formula & case & theory & remark & result \\
\hline
reaction Mo((CH3)3CN)2Cl2* + B* → Mo((CH3)3CN)2Cl* + BCl* on Mo(110) & - & r2SCAN+rVV10//rev-vdW-DF2 & this method puts whole depositions too far uphill & reaction energy at infinite separation of the adsorbed species 0.69 eV \\
amorphous WO3 with 4.1 OH per nm² (a model of tungsten's native oxide) & reaction O-[C3H9Si]* + Hf(NMe2)4 → O-Hf(NMe2)3* + [C3H9Si]NMe2 (Hf(NMe2)4 = tetrakis(dimethylamido)hafnium) at a full inhibitor layer of (dimethylamino)trimethylsilane (bound by SiMe3(NMe2) + H* → SiC3H9* + C2H7N; 2.7 per nm²), 1.46 nm² cell & optB88-vdW//r2SCAN+rVV10 & not checked against measurements; a surface atom is drawn up, over an unknown barrier; one patch of a glass that a learned potential made & ΔE_r for forming the adsorbed products from the non-interacting reactants 0.20 eV; reaction energy from the separated reactants to the separated products 0.41 eV \\
the reaction Si(CH3)3(OC(CH3)(CHC(CH3)(O)))* → acac* + Si(CH3)3* on Ru(0001) & acac: acetylacetonate & r2SCAN+rVV10//rev-vdW-DF2 & not checked against measurements & reaction energy at infinite separation of the adsorbed species -0.25 eV \\
reaction CuCl* + B* → Cu* + BCl* on Cu(111) & - & rev-vdW-DF2 & this method puts whole depositions too far uphill & reaction energy at infinite separation of the adsorbed species -0.99 eV \\